Calculated properties

Calculations on a surface Si atom (bonded to Si and 2 Ge, and to O of the adsorbate; level with the adsorbate-free surface's top heavy atom) beside reacted benzaldehyde (turned into C7H7O (with H from the slab, on Si)) on Si0.5Ge0.5(100)-(2×1), with one H on each dimer atom (coverage 0.82 per nm²) with r²SCAN on r²SCAN+rVV10 geometries (remark: one random arrangement of the alloy; other products may be lower) yield a Bader charge on Si in the ground state of 1.06 e and a Bader charge of Si with the core hole (hole charge included) of 0.20 e.
With r²SCAN on r²SCAN+rVV10 geometries, we obtain for a Si atom (in C4H13N2Si; bonded to H and 2 N, and to N of the surface) of the adsorbed product of the step N-H* + SiH(NMe2)3 → N-SiH(NMe2)2* + HNMe2 on β-Si3N4(0001) surface with 6.0 NH2 and 6.0 NH groups per nm² (surface coverage 0.67 nm⁻²) (remark: the product may have lower forms) a Bader charge on Si in the ground state of 2.99 e, a Bader charge of Si with the core hole (hole charge included) of 2.77 e and an adsorbate's uptake of Bader electrons in response to core ionisation (overstates the charge transfer) of 0.32.
With r²SCAN on r²SCAN+rVV10 geometries, we obtain for a surface Si atom (bonded to 4 O; 3.0 Å below the surface's top heavy atom; one of 7 alike) of α-quartz SiO2(0001) with 9.7 F per nm² a Bader charge on Si in the ground state of 3.24 e and a Bader charge of Si with the core hole (hole charge included) of 3.53 e.
Calculations on a Si atom (in Cl2HSi; bonded to H and 2 Cl, and to 3 Cu of the surface) of reacted SiHCl3 (split into Cl2HSi (on Cu) and Cl (on Cu)) on bare Cu(111) surface (surface coverage 1.14 nm⁻²) with r²SCAN on r²SCAN+rVV10 geometries (remark: other products may be lower) yield a Bader charge on Si in the ground state of 1.91 e, a Bader charge of Si with the core hole (hole charge included) of 1.06 e and an adsorbate's uptake of Bader electrons in response to core ionisation (overstates the charge transfer) of 1.03.
With r²SCAN on r²SCAN+rVV10 geometries, we obtain for a surface Si atom (bonded to 4 Ni and Si, and to C of the adsorbate; 0.2 Å above the adsorbate-free surface's top heavy atom) beside reacted AlEt3 (split into C4H10Al (on Ni) and C2H5 (on Si)) on NiSi(010) (clean surface, Pnma indexing, b = shortest axis) (surface coverage 0.89 nm⁻²) (remark: the thin slab distorts; the surface is metastable, as it has a lower form; other products may be lower) a Bader charge on Si in the ground state of 0.93 e and a Bader charge of Si with the core hole (hole charge included) of -0.02 e.
With r²SCAN on r²SCAN+rVV10 geometries, we obtain for a surface Si atom (bonded to 3 Si, and to N of the adsorbate; 0.2 Å below the adsorbate-free surface's top heavy atom) beside reacted SiH3(NMe2) (split into SiH3 (on Si) and C2H6N (on Si)) on adsorbate-free Si(100) with buckled Si-Si dimers in a p(2×2) arrangement (surface coverage 0.85 nm⁻²) (remark: other products may be lower) a Bader charge on Si in the ground state of 1.00 e and a Bader charge of Si with the core hole (hole charge included) of -0.24 e.
With r2SCAN meta-GGA, we obtain for a H–N defect pair (H_i–N_C) in 4H-silicon carbide (4H, q = 0, C site (4 × Si at 1.89 Å)) an average Bader charge of 2 Si atoms 1.4 Å from the defect center of 2.76 e, an average Bader charge of 2 C atoms 2.5 Å from the defect center of -2.70 e, an average Bader charge of 2 C atoms 2.6 Å from the defect center of -2.72 e, an average Bader charge of 2 Si atoms 2.6 Å from the defect center of 2.79 e, a Bader charge of one Si atom 2.7 Å from the defect center of 2.73 e and a Bader charge of one Si atom 2.8 Å from the defect center of 2.73 e.
With r²SCAN on r²SCAN+rVV10 geometries, we obtain for a Si atom (in Cl3Si; bonded to 3 Cl, and to Ir of the surface) of reacted SiCl4 (split into Cl3Si (on Ir) and Cl (on Ir)) on bare Ir(111) surface (surface coverage 0.98 nm⁻²) (remark: other products may be lower) a Bader charge on Si in the ground state of 2.46 e, a Bader charge of Si with the core hole (hole charge included) of 1.50 e and an adsorbate's uptake of Bader electrons in response to core ionisation (overstates the charge transfer) of 1.25.
With r²SCAN on r²SCAN+rVV10 geometries, we obtain for a Si atom (in C3H9Si; bonded to 3 C, and to O of the surface) of the adsorbed product of the step SiMe3(NMe2) → SiMe3* + NMe2* on pristine (110) facet of rutile-type TiO2 (surface coverage 0.87 nm⁻²) (remark: the product may have lower forms) a Bader charge on Si in the ground state of 2.89 e, a Bader charge of Si with the core hole (hole charge included) of 2.24 e and an adsorbate's uptake of Bader electrons in response to core ionisation (overstates the charge transfer) of 0.26.
With r²SCAN on r²SCAN+rVV10 geometries, we obtain for a Si atom (in C2H6ClSi; bonded to 2 C and Cl, and to Rh of the surface) of reacted SiMe2Cl2 (split into C2H6ClSi (on Rh) and Cl (on Rh)) on bare Rh(111) surface (surface coverage 1.01 nm⁻²) (remark: other products may be lower) a Bader charge on Si in the ground state of 2.34 e, a Bader charge of Si with the core hole (hole charge included) of 1.27 e and an adsorbate's uptake of Bader electrons in response to core ionisation (overstates the charge transfer) of 1.17.
With r²SCAN on r²SCAN+rVV10 geometries, we obtain for a Si atom (in Cl3Si; bonded to 3 Cl, and to O of the surface) of the adsorbed product of the step O-H* + SiCl4 → O-SiCl3* + HCl on hydroxylated (-111) surface of monoclinic ZrO2 with 4.5 bridging OH groups per nm² (surface coverage 0.75 nm⁻²) (remark: the product may have lower forms) a Bader charge on Si in the ground state of 2.98 e, a Bader charge of Si with the core hole (hole charge included) of 2.60 e and an adsorbate's uptake of Bader electrons in response to core ionisation (overstates the charge transfer) of 0.34.
Calculations on an extra Si atom in amorphous WN (relaxed from the largest voids, mean over sites) with r2SCAN meta-GGA (remark: a learned potential made the glass) yield a QTAIM charge of Si at the equilibrium position of 1.92 e, an atoms-in-molecules (AIM) volume of Si at its stable site of 7.8 Å^3, a local magnetic moment of Si in the relaxed position of 0.0 μB and a dNN of Si at its relaxed site of 1.76 Å.
Calculations on a surface Si atom (bonded to 3 Co and 3 Si, and to O of the adsorbate; level with the adsorbate-free surface's top heavy atom) beside reacted H2O2 (split into OH (on Si) and OH (on Co and Si)) on clean CoSi2(111) surface with Si–Co–Si trilayer termination (surface coverage 0.91 nm⁻²) with r²SCAN on r²SCAN+rVV10 geometries (remark: other products may be lower) yield a Bader charge on Si in the ground state of 1.17 e and a Bader charge of Si with the core hole (hole charge included) of 0.37 e.
Calculations on a Si atom (in C6H15O3Si; bonded to 3 O, and to 2 O of the surface) of the adsorbed product of the step O-H* + Si(OEt)4 → O-Si(OEt)3* + EtOH on HfO2(-111) (monoclinic, hydroxylated, 2.3 terminal OH nm⁻² + 2.3 bridging OH nm⁻²) (surface coverage 0.76 nm⁻²) with r²SCAN on r²SCAN+rVV10 geometries (remark: the product may have lower forms) yield a Bader charge on Si in the ground state of 3.21 e, a Bader charge of Si with the core hole (hole charge included) of 3.34 e and an adsorbate's uptake of Bader electrons in response to core ionisation (overstates the charge transfer) of 0.42.
Calculations on a Si atom (in Cl5Si2; bonded to 2 Cl and Si, and to Ni of the surface) of reacted Si2Cl6 (split into Cl5Si2 (on Ni) and Cl (on Al and Ni)) on bare NiAl(110) (coverage 1.08 per nm²) with r²SCAN on r²SCAN+rVV10 geometries (remark: other products may be lower) yield a Bader charge on Si in the ground state of 1.42 e, a Bader charge of Si with the core hole (hole charge included) of 0.37 e and an adsorbate's uptake of Bader electrons in response to core ionisation (overstates the charge transfer) of 1.08.
Calculations on antisite O on the N sublattice (O_N) in sinoite (disilicon dinitride oxide) (charge -1, atom: Si with 2 O at 1.70 to 1.71 Å, 2 N at 1.83 to 1.85 Å and 1 Si at 2.49 Å, 1.4 Å from the defect) with r2SCAN meta-GGA (remark: the vacancy's electrons may be shared out unevenly) yield a ground-state Bader charge of Si of 2.77 e and a change in Si Bader charge relative to the perfect crystal of -0.36 e.
With r2SCAN meta-GGA, we obtain for a vacancy–Si defect pair (V_Al–Si_Al) in AlN (aluminum nitride) (charge -2, atom: Si with 4 N at 1.68 to 1.81 Å, part of the defect) a ground-state Bader charge of Si of 3.02 e.
With r²SCAN on r²SCAN+rVV10 geometries, we obtain for a Si atom (in SiH3; bonded to 3 H, and to 3 Co of the surface) of reacted SiH4 (split into SiH3 (on Co) and H (on Co)) on bare Co(0001) surface (surface coverage 1.19 nm⁻²) (remark: other products may be lower) a Bader charge on Si in the ground state of 1.65 e, a Bader charge of Si with the core hole (hole charge included) of 0.48 e and an adsorbate's uptake of Bader electrons in response to core ionisation (overstates the charge transfer) of 1.22.
With r²SCAN on r²SCAN+rVV10 geometries, we obtain for a surface Si atom (bonded to 2 Si and 4 Ti, and to C of the adsorbate; level with the adsorbate-free surface's top heavy atom) beside reacted hexafluorobutadiene (split into C4F3 (on Si and Ti) and 3 × F (on Ti)) on bare C54-TiSi2(001) (coverage 0.64 per nm²) (remark: the thin slab distorts; the surface is metastable, as it has a lower form; other products may be lower) a Bader charge on Si in the ground state of 0.22 e and a Bader charge of Si with the core hole (hole charge included) of -0.39 e.